When a thin film exposing the (101) face of SrNi₂Ga₂ (approximately 12 Å thick, indexed in the ordered unit cell, with In on the outermost Ga sites) is calculated with MS-PBEl, the electron work function is 3.91 eV.

When the (110) face of V₂MoFe (space group Fm3̄m) (film thickness 8.3 Å) is calculated with mTASK, the electron work function is 4.23 eV.

When a thin film exposing the (100) face of YMnFeGe₂ (thickness of about 8 Å, with substitution of the outermost Mn by Re) is calculated with DFT-PBEsol, the electron work function is 4.34 eV.

We ran r2SCAN+rVV10 on the (0001) surface of Au2Cu3 (space group R-3m) (3.6 Å film) (remark: doubtful: the k-mesh, or the interpolation on it, may be too coarse) and found that its electron work function is 5.21 eV.

When a neutral vacant S site (site 1 of 3) in a sheet of Nb₂RhS₆ (45 atoms per supercell) is calculated with DFT-PBEsol, the electron work function is 5.75 eV.

We ran DFT-r2SCAN on neutral In on the Nb site in a sheet of InNbO₃ (30 atoms per supercell) (remark: doubtful) and found that its electron work function is 5.11 eV.

We ran rev-vdW-DF2 on a thin film exposing the (101̄0) face of CaBi (thickness of about 13 Å, with substitution of the outermost Ca by Mg) and found that its electron work function is 4.42 eV.

When the (010) face of Pt₃Sb₂ (space group Ibam) (film thickness 11.0 Å) is calculated with DFT-PBEsol, the electron work function is 4.67 eV.

We ran HSEsol on the (101) surface of VSn2 (space group I4/mcm) (10.3 Å film) and found that its electron work function is 4.32 eV.

When the (110) face of TiTa₂NbC₄ (space group P4mm) (film thickness 8.8 Å) is calculated with BEEF-vdW (remark: doubtful), the electron work function is 3.81 eV.

We ran TASK on the (101̄0) face of ZrNbMn₄ (space group P3̄m1) (film thickness 12.5 Å) and found that its electron work function is 3.62 eV.

When the (001) face of Hf₂NiC (space group Cmcm) (film thickness 8.4 Å) is calculated with BLYP, the electron work function is 2.86 eV.

When the (001) face of WPt₂ (space group Cmcm) (film thickness 6.8 Å) is calculated with WC, the electron work function is 5.36 eV.

We ran DFT-r2SCAN on the (110) surface of TiVRuSn (space group F-43m) (6.7 Å film) and found that its electron work function is 4.32 eV.

When the (001) surface of Ta2Sn (space group I4/mmm) (9.0 Å film) is calculated with DFT-PBEsol, the electron work function is 4.13 eV.

When the (10-10) surface of Mg3PdAl3Ge2 (space group P-62m) (17.5 Å film) is calculated with DFT (LDA), the electron work function is 4.10 eV.

When the (101) face of IrCu (space group P4/nmm) (film thickness 10.1 Å) is calculated with DFT-r2SCAN, the electron work function is 4.99 eV.

When the (001) surface of La2YNi (space group Pnma) (9.4 Å film) is calculated with DFT-HSE06, the electron work function is 3.01 eV.

We ran optB88-vdW on the (110) face of Nb₃SiN (space group Cmcm) (film thickness 9.4 Å) and found that its electron work function is 3.97 eV.

We ran rMS-RPBEl on a (100) film of Ta4W (about 7 Å thick ({210} on the underlying cubic axes), with V for the outermost Ta) and found that its electron work function is 3.88 eV.

We ran BEEF-vdW on the (010) face of TlNi₃O₆ (space group C2/m) (film thickness 16.9 Å) and found that its electron work function is 5.75 eV.

We ran DFT-HSE06 on a thin film exposing the (001) face of AuIn (thickness of about 13 Å, with substitution of the outermost In by Sn) and found that its electron work function is 4.46 eV.

We ran GAM on the (112̄0) face of BeHfSi (space group P6₃/mmc) (film thickness 9.2 Å) and found that its electron work function is 4.62 eV.

We ran optB88-vdW on the (0001) face of Pt₂AuTe₃ (space group P3̄m1) (film thickness 10.2 Å) and found that its electron work function is 5.02 eV.

We ran DFT-PBEsol on the (112̄0) face of Pb₂CGe (space group R3m) (film thickness 6.1 Å) and found that its electron work function is 3.35 eV.

When the (110) face of RhNi₃Al₄ (space group P4/mmm) (film thickness 4.1 Å) is calculated with DFT-r2SCAN, the electron work function is 4.81 eV.

We ran r2SCAN+SOC on the (100) surface of Pt2Cu (space group Pnma) (7.6 Å film) and found that its electron work function is 5.34 eV.

When the (101̄0) face of La₃AuGa₃Ge₂ (space group P6̄2m) (film thickness 18.9 Å) is calculated with DFT-HSE06, the electron work function is 2.51 eV.

We ran MS-PBEl on the (110) surface of RhSn4 (space group Ccce) (8.3 Å film) and found that its electron work function is 4.22 eV.

We ran HSE12s on the (101̄1) face of V₂Pd₂C (space group R3̄m) (film thickness 9.8 Å) and found that its electron work function is 4.30 eV.

We ran DFT-HSE06 on the (110) face of HfAg₄Zn₅ (space group P4/mmm) (film thickness 6.5 Å) and found that its electron work function is 4.29 eV.

When the (100) face of CdSbP (space group C2) (film thickness 6.6 Å) is calculated with DFT (LDA), the electron work function is 4.59 eV.